Calculations on a surface O atom (bonded to 2 Hf, and to Ga of the adsorbate; level with the adsorbate-free surface's top heavy atom) beside the adsorbed product of the step GaEt3 → GaEt2* + Et* on clean m-HfO₂(1̄11) (adsorbed at a surface density of 0.76 × 10¹⁴ per cm²) with PBEsol ΔSCF on r2SCAN+rVV10 geometries (remark: its lab check passed, but had no case like this; the product may have lower forms) yield a BE(O 1s) relative to E_vac of the surface prior to adsorption (single-line experimental calibration) of 535.03 eV and an oxygen 1s core-electron binding energy shift (ΔCEBE) from the same level in the substrate of -0.62 eV.
With r2SCAN ΔSCF on r2SCAN+rVV10 geometries, we obtain for a surface O atom (bonded to Si, and to Zn of the adsorbate; 0.3 Å below the adsorbate-free surface's top heavy atom) beside the adsorbed product of the step O-ZnMe* + H → O-Zn(CH2)* + H2 (earlier: ZnMe2 binds at O-H and loses Me as CH4) on (101) surface of α-cristobalite SiO₂ with a single-silanol density of 4.9 nm⁻² (adsorbed at a surface density of 0.61 × 10¹⁴ per cm²) (remark: its lab check passed, but had no case like this; the product may have lower forms) a BE(O 1s) relative to E_vac of the surface prior to adsorption (single-line experimental calibration) of 536.73 eV, an oxygen 1s core-electron binding energy shift (ΔCEBE) from the same level in the substrate of -1.24 eV, an initial-state component of the O 1s binding energy shift with respect to the substrate line of -0.78 eV and an O 1s XPS shift due to final-state effects, measured from the substrate's own peak of -0.46 eV.